Computed values

| formula | space group | case | functional | remark | result |
|---|---|---|---|---|---|
| wurtzite ZnO | P63mc | Li on Zn's site, charge -1, no free-carrier scattering, 1e20 defects/cm³, averaged over directions | PBEsol (partly with r2SCAN force constants) + T-matrix and Boltzmann transport | the same calculation in r2SCAN missed its lab check on dopants that give free carriers; the defect's scattering is probably a little low | 300 K lattice thermal conductivity with phonon MFPs boundary-limited to 20 nm 9.03 W/mK; 300 K lattice thermal conductivity with phonon MFPs boundary-limited to 100 nm 17.1 W/mK; 300 K lattice thermal conductivity with phonon MFPs boundary-limited to 1000 nm 28.2 W/mK |
| 3C-GaP | - | substitutional germanium on the gallium site, +1 charge state, excluding phonon scattering by free carriers | PBEsol (partly with r2SCAN force constants) + T-matrix and Boltzmann transport | the same calculation in r2SCAN missed its lab check on dopants that give free carriers; the defect's scattering is probably a little low | lattice thermal conductivity at 300 K for a defect concentration of 1 × 10¹⁷ cm⁻³ 96.9 W/mK; lattice thermal conductivity at 300 K for a defect concentration of 1 × 10¹⁸ cm⁻³ 96.8 W/mK; phononic thermal conductivity at 300 K with 1 × 10¹⁹ defects per cubic centimetre 95.9 W/mK; lattice thermal conductivity κL (300 K, 1e20 defects/cm³) 88.5 W/mK; phonon heat conductivity for 1 × 10²¹ defects per cubic centimeter at 300 K 59.5 W/mK |
| alpha-Al2O3 | - | substitutional nitrogen on the oxygen site, -1 charge state, 1 × 10²⁰ defects per cm³, excluding scattering by free carriers, isotropic average | r2SCAN + T-matrix and Boltzmann transport | this method missed its lab check on dopants that give free carriers | phonon thermal conductivity at 300 K with the defect's mass mismatch but unchanged force constants 39.5 W/mK |
| rutile SnO2 | P4_2/mnm | substitutional antimony on the tin site, q = +1, n_def = 1 × 10²⁰ cm⁻³, no scattering by free carriers | r2SCAN + T-matrix and Boltzmann transport | this method missed its lab check on dopants that give free carriers; the defect's scattering is probably a little low | lattice thermal conductivity perpendicular to the c axis at 300 K 39.1 W/mK; κL ∥ c at 300 K 57.6 W/mK |
| wurtzite InN | P63mc | Zn on In's site, charge -1, no free-carrier scattering, 1e20 defects/cm³, averaged over directions | r2SCAN + T-matrix and Boltzmann transport | this method missed its lab check on dopants that give free carriers; the defect's scattering is probably a little low | 300 K lattice thermal conductivity with phonon MFPs boundary-limited to 20 nm 11.3 W/mK; 300 K lattice thermal conductivity with phonon MFPs boundary-limited to 100 nm 28.3 W/mK; 300 K lattice thermal conductivity with phonon MFPs boundary-limited to 1000 nm 58.3 W/mK |
| wurtzite AlN | P63mc | Fe on Al's site, neutral, 5 unpaired electrons, 1e20 defects/cm³ | r2SCAN + T-matrix and Boltzmann transport | this method missed its lab check; leaves out scattering by the defect's spin or reorientation | lattice thermal conductivity perpendicular to the c axis at 300 K 200 W/mK; κL ∥ c at 300 K 192 W/mK |
| ZnInGaO4 | R3m | interstitial H, ordered model, charge +1, no free-carrier scattering, averaged over directions | r2SCAN + T-matrix and Boltzmann transport | this method missed its lab check on dopants that give free carriers; the defect's scattering is probably a little low; the real, disordered material conducts heat much less well; rough, as an atom is too loosely held to be harmonic | lattice thermal conductivity at 300 K for a defect concentration of 1 × 10¹⁷ cm⁻³ 24.8 W/mK; lattice thermal conductivity at 300 K for a defect concentration of 1 × 10¹⁸ cm⁻³ 24.6 W/mK; phononic thermal conductivity at 300 K with 1 × 10¹⁹ defects per cubic centimetre 23.6 W/mK; lattice thermal conductivity κL (300 K, 1e20 defects/cm³) 18.8 W/mK; phonon heat conductivity for 1 × 10²¹ defects per cubic centimeter at 300 K 10.3 W/mK |
| bixbyite In2O3 | Ia-3 | Er on In's site, C2-symmetric In site, neutral, 1e20 defects/cm³ | r2SCAN + T-matrix and Boltzmann transport | this method missed its lab check | phonon thermal conductivity at 300 K with the defect's mass mismatch but unchanged force constants 13.0 W/mK; lattice thermal conductivity at 300 K with defect scattering from force-constant changes only 13.3 W/mK |
| zinc-blende GeSi | F-43m | Bi on Ge's site, ordered model, charge +1, no free-carrier scattering, 1e20 defects/cm³ | r2SCAN + T-matrix and Boltzmann transport | this method missed its lab check on dopants that give free carriers; the real, disordered material conducts heat much less well | phonon thermal conductivity at 300 K with the defect's mass mismatch but unchanged force constants 44.0 W/mK; lattice thermal conductivity at 300 K with defect scattering from force-constant changes only 101 W/mK |
| 3C-SiC | F-43m | substitutional hydrogen on the carbon site, +3 charge state, excluding phonon scattering by free carriers | r2SCAN + T-matrix and Boltzmann transport | this method missed its lab check on dopants that give free carriers; the defect's scattering is probably a little low; rough, as an atom is too loosely held to be harmonic | lattice thermal conductivity at 300 K for a defect concentration of 1 × 10¹⁷ cm⁻³ 501 W/mK; lattice thermal conductivity at 300 K for a defect concentration of 1 × 10¹⁸ cm⁻³ 475 W/mK; phononic thermal conductivity at 300 K with 1 × 10¹⁹ defects per cubic centimetre 365 W/mK; lattice thermal conductivity κL (300 K, 1e20 defects/cm³) 180 W/mK |
| diamond cubic Si | - | interstitial gold, q = +1, n_def = 1 × 10²⁰ cm⁻³, no scattering by free carriers | PBEsol (partly with r2SCAN force constants) + T-matrix and Boltzmann transport | the same calculation in r2SCAN missed its lab check on dopants that give free carriers; from a small supercell, whose images affect the defect strongly; rough, as an atom is too loosely held to be harmonic | κL (300 K, massless defect, IFC perturbation only) 77.7 W/mK |
| C | Fd-3m | cadmium on a lattice site, -2 charge state, excluding phonon scattering by free carriers | HSE06 (partly with r2SCAN force constants) + T-matrix and Boltzmann transport | the same calculation in r2SCAN missed its lab check on dopants that give free carriers; rough, as it's largely extrapolated to long waves; from a small supercell, whose images affect the defect strongly | phonon heat conductivity for 1 × 10²¹ defects per cubic centimeter at 300 K 124 W/mK |